DFT results

According to PBEsol, CoNi₃Mn₂ intermetallic [P2/m, monoclinic] (remark: not the ground state) has an atomic volume of 11 A^3/atom.

At the HSE06 level, InGaBAs3 [Imm2] shows a calculated electronic band gap of 0.8 eV.

According to r²SCAN+D3(BJ), ZnCuSi [F-43m] has an atomic volume of 15 A^3/atom.

At the r²SCAN+SOC level, the strontium iridium rhodium nitride Sr₂IrRhN₂ [Pmmm, orthorhombic] shows a DOS near E_F (about ±0.2 eV) of 0.327 states/eV per atom.